DFT results

Task: estimate the r²SCAN result for CuNb2O6 (P-1).
Answer: bandgap pressure coefficient α_P -5.4 meV/GPa, computed band gap volume deformation potential 0.51 eV, computed change in the smallest direct energy gap per unit volumetric strain -0.04 eV, logarithmic volume derivative of the magnetic moment 0.08 and bulk modulus B 95.4 GPa

Q: What does r²SCAN give for tetragonal Zr4PtSi (P4/mcc, #124)?
A: The bulk modulus B is 136 GPa.

Task: estimate the HSE06 result for orthorhombic NaScB14 (Imma, #74).
Answer: computed E_g^dir 1.30 eV and bandgap calculated with spin–orbit coupling (SOC) 1.06 eV

Q: What does r²SCAN give for the 119Sn Mössbauer spectrum of LaCoIrSn2 (P4/nmm)?
A: The mean isomer shift δ with respect to CaSnO3 or SnO2 is 1.67 mm/s.

Task: estimate the r²SCAN result for tetragonal ordered Zr0.25Ti0.75Zn (P4/mmm, #123).
Answer: net magnetic moment μ 0.00 μB/atom

Q: What does r2SCAN+rVV10 give for tetragonal RbAuTe2 (P4/mbm, #127)?
A: The ΔE(VB1–VB2) is 0.04 eV.

Q: What does r2SCAN+U give for tetragonal FeSb2O4 (P42/m, #84)?
A: The Sb–O nearest-neighbor distance is 1.92 Å and the Fe–O nearest-neighbor distance is 2.05 Å.

Task: estimate the r2SCAN+U result for monoclinic KFeMo2O8 (C2/c, #15).
Answer: ΔH_f -1.98 eV atom⁻¹

Task: estimate the r²SCAN result for tetragonal SrZn2SnSi (I4mm, #107).
Answer: Zn–Si nearest-neighbor distance 2.56 Å, Sn–Si nearest-neighbor distance 2.64 Å and Sr–Zn nearest-neighbor distance 3.39 Å

Task: estimate the r²SCAN result for hexagonal La2Cu3Zn6 (P-62m, #189).
Answer: cell volume per atom 18.3 Å^3/atom

Q: What does r2SCAN+rVV10 give for orthorhombic SBr3Cl (Pmn21, #31)?
A: The avg. Bader vol. (S) is 20.0 Å³, the avg. Bader vol. (Br) is 33.5 Å³ and the avg. Bader vol. (Cl) is 31.1 Å³.

Task: estimate the r2SCAN+rVV10 result for tetragonal CmPoBr (P4/nmm, #129).
Answer: opposite-spin valence band edge below the VBM 0.34 eV and spin splitting between the conduction band edges 0.42 eV

Task: estimate the r²SCAN result for La3PdAg3 (Imm2).
Answer: density of states at the Fermi level 0.85 per eV per atom

Q: What does r²SCAN give for tetragonal Ca2Rh4SbAs3 (P-4m2, #115)?
A: The Drude plasma frequency is 3.50 eV, the r.m.s. Fermi speed is 4.18 ×10⁵ m/s, the figure of merit ρ_0λ is 17.9 ×10⁻¹⁶ Ω m², the lowest Drude plasma frequency is 1.87 eV, the maximum plasma frequency is 4.07 eV and the figure of merit ρλ along the optimal transport axis is 13.4 ×10⁻¹⁶ Ω m².

Q: What does r2SCAN shifted to the HSE06 gap give for orthorhombic Ag2SiO3 (silver metasilicate) (P212121, #19)?
A: The index of refraction for a-polarized light (589 nm) is 2.09, the refractive index along the b axis at 589 nm is 2.13 and the n (E ∥ c, λ = 589 nm) is 2.08.

Task: estimate the r²SCAN result for monoclinic PtGeSb (P21/c, #14).
Answer: density of states at the Fermi level 0.019 per eV per atom

Task: estimate the r2SCAN+rVV10 result for tetragonal Y5AsTe4 (I4/mmm, #139) (remark: metallic, and in good metals electrons carry most of the heat).
Answer: Pugh ratio (K/G) 1.85, longitudinal wave velocity 4.36 km/s, S-wave velocity V_S 2.44 km/s, mean sound velocity v_m 2.72 km/s, Debye temperature 266 K and minimum phonon thermal conductivity 0.56 W/mK

Task: estimate the r²SCAN result for Ca3TaNb3N8 (R-3m).
Answer: ΔH_f -1.33 eV atom⁻¹

Task: estimate the r2SCAN+SOC result for monoclinic SnGe2As3 (C2/m, #12).
Answer: r2SCAN gap with SOC 0.28 eV

Task: estimate the r2SCAN+U result for Li2MnRuO6 (C2).
Answer: energy offset ΔE to the next same-spin valence band 0.29 eV

Task: estimate the r²SCAN result for orthorhombic TiIr4Ga3 (Pmma, #51).
Answer: average QTAIM charge of Ti 1.59 e, average QTAIM charge of Ir -0.99 e and average QTAIM charge of Ga 0.79 e

Q: What does r2SCAN+rVV10 give for monoclinic GaHPo (Cm, #8)?
A: The electron effective mass m_e* along the b direction is 0.17 m_0, the electron effective mass along a is 0.22 m_0 and the m_e* along c is 1.3 m_0.

Task: estimate the r²SCAN result for rhombohedral CaGa2SnO6 (R-3, #148).
Answer: computed VBM–CBM gap 3.95 eV

Task: estimate the r²SCAN result for orthorhombic YNbRh2Bi2 (Pmn21, #31).
Answer: n(Y 4d) per atom summed over filled states 2.1, occupied Y 4d band center relative to the valence band maximum -2.23 eV, n(Nb 4d) per atom summed over filled states 4.0, occupied Nb 4d band center relative to the valence band maximum -2.37 eV, n(Rh 4d) per atom summed over filled states 8.4 and occupied Rh 4d band center relative to the valence band maximum -2.71 eV

Q: What does r²SCAN give for orthorhombic Ba3MgIn (Cmcm, #63)?
A: The C_abs/V of a small sphere in water (400–700 nm) is 35 μm²/μm³ and the C_abs/V of a small sphere in water (700–1350 nm) is 7.7 μm²/μm³.

Task: estimate the r2SCAN+U result for orthorhombic Cu2GaF6 (Pnnm, #58).
Answer: n(Cu 3d) per atom summed over filled states 9.5, occupied Cu 3d band center relative to the valence band maximum -2.84 eV, n(Ga 4s) per atom summed over filled states 0.4, occupied Ga 4s band center relative to the valence band maximum -9.18 eV, n(Ga 4p) per atom summed over filled states 0.5 and occupied Ga 4p band center relative to the valence band maximum -7.28 eV

Task: estimate the r2SCAN+U result for orthorhombic CeFeO3.
Answer: opposite-spin valence band edge below the VBM 2.01 eV and spin splitting between the conduction band edges 0.03 eV

Task: estimate the r2SCAN+U result for CoRuF5 (C2/c).
Answer: m_h* along c 2.6 m_0

Q: What does r²SCAN give for Ti3Cu2Ga (P4/mmm)?
A: The ΔH_f is -0.23 eV atom⁻¹.

Task: estimate the r²SCAN result for tetragonal BaSrPdO4 (I4mm, #107).
Answer: CIE L* 49, CIE a* 22, b* coordinate in CIELAB colour space -5 and metric chroma C*_ab 23

Task: estimate the r2SCAN+rVV10 result for monoclinic PdPtBi4 (P21/c, #14).
Answer: elastic stiffness constant C46 -0.9 GPa

Q: What does r²SCAN give for TiO2-II (Pbcn)?
A: The electron effective mass along a is 2.6 m_0, the m_e* along c is 3.1 m_0 and the electron effective mass m_e* along the b direction is 4.5 m_0.
In the lab, TiO2 (anatase, I41/amd) shows an electron mass of 1 m_e (approximate).